Calculated properties

With WC, we obtain for SnGeTi2O8 (P3) (remark: doubtful: it includes the strain energy of another functional's geometry) an energy of mixing from GeTiO4 and SnTiO4 in the P312 structure of 0.696 meV/atom.